First-principles data

tetragonal Rb$_2$Na$_2$SeTe (P4mm) was studied in PET-MAD-S 1.6 (machine-learned potential), where its bulk modulus equals 20 GPa.
tetragonal BeCuAgGeS$_4$ (I$\bar{4}$) was studied in r2SCAN+SOC, where its hole mass (harmonic mean over directions) equals 0.495 m_e.
Within MACE-MPA-0 (machine-learned potential), La3Y3Zn3Mg2Al (Imm2) is found to have a lowest optical phonon at the zone centre (negative if imaginary) of 44.02 cm⁻¹.
monoclinic YLu$_2$F$_3$Br$_6$ (C2/m) (+1% axial strain in the [001] direction) was studied in r2SCAN+D3(BJ), where its energy relative to the unstrained cell equals 0.321 meV/atom and its uniaxial stress, positive in tension equals 0.374 GPa.